DFT results

Task: estimate the r2SCAN result for B substituting for Si at the Σ5 (210)[001] symmetric tilt grain boundary in diamond-cubic Si (substituting for Si 3.6 Å from the boundary plane, charge 0, one solute atom per 0.99 nm²) (remark: not checked against measurements; a carrier is delocalized, so it depends on the cell's size).
Answer: segregation energy from a substitutional site in bulk Si (negative if bound) 0.05 eV